{"compound": "non-crystalline SiO2 with 4.1 surface OH groups per square nanometer", "system": "trichloro(cyclopentadienyl)hafnium adsorbed, simulation cell cross-section 1.45 nm²", "method": "optB88-vdW//r2SCAN+rVV10", "remark": "not checked against measurements; one patch of a glass that a learned potential made; the slab has a lower form", "molecular adsorption energy (negative if bound) [eV]": -1.12}